Within HSE, W2O3Se5 [Cc, #9] is found to have a computed smallest valence-to-conduction band separation at the same k-point of 2.17 eV.
CaYAlO4 [I4mm, #107] was studied in an optimally tuned hybrid (PBE-based), where its SR exact-exchange weight from optimal tuning equals 28.5 % and its spread of the WF selected for tuning equals 1.12 Å².
Within r²SCAN, MoSe2: monolayer MoSe2 with 1 C, 1 O and 1 H added, and 1 Se removed, structure 3e0b6e is found to have an E_rel (start = 0) of 0.71 eV.
Within r²SCAN, HfVMoGa4 [I-4m2, #119] is found to have a cell volume per atom of 15.5 Å³ per atom.
GaOCl [P4/nmm, #129] was studied in HSE06+D3, where its computed energy band gap equals 2.43 eV.
Within r²SCAN+rVV10, Li3AgRe4O8F16 [Pmm2, #25] is found to have a cell volume per atom of 12.9 Å³ per atom.
BaPtZn [P4/nmm, #129] (compare: structure) was studied in BEEF-vdW against the same structure, where its ΔE(BEEF-vdW) vs. the trial's reported lower-lying structure equals 67 meV atom⁻¹.
Within HSE, Ba2ZnP2 [Ibam] is found to have a computed smallest valence-to-conduction band separation at the same k-point of 1.40 eV.